Computed values

compound & space group & method & result \\
\hline
FePtAu2 & P4mm & r2SCAN & heat of formation -0.08 eV per atom \\
Cs$_{3}$PtO$_{2}$ & Pnnm, #58 & r2SCAN+rVV10 & atomic volume 28.2 Å^3/atom \\
Cd$_{2}$ZnCl$_{6}$ & C2/c, #15 & r2SCAN+rVV10 & heat of formation -1.37 eV per atom \\
ZrNbPt4 & C2/m & r2SCAN & reflectivity at 450 nm 52 %; reflectivity at 550 nm 49 %; reflectivity at 633 nm 46 %; reflectivity at 650 nm 46 % \\
BaNiCr$_{2}$O$_{8}$ & R$\bar{3}$, #148 & r2SCAN+U & atomic volume 13.2 Å^3/atom \\
SrAuP & P63/mmc & r2SCAN & bulk modulus K 71 GPa \\
Hf$_{6}$Fe$_{5}$Ni & Immm, #71 & r2SCAN & N(E$_{F}$) including spin-orbit coupling 0.38 per eV per atom; cohesive energy per atom with spin-orbit coupling (SOC) 5.50 eV per atom \\
Ba$_{2}$Al$_{4}$Ge$_{3}$Si & P$\bar{4}$m2, #115 & r2SCAN & number of electrons in occupied 5p states per Ba atom 5.9; occupied Ba 5p band centre relative to E$_{F}$ -14.19 eV; number of electrons in occupied 3p states per Al atom 2.1; occupied Al 3p band centre relative to E$_{F}$ -4.48 eV; number of electrons in occupied 4s states per Ge atom 1.4; occupied Ge 4s band centre relative to E$_{F}$ -9.02 eV \\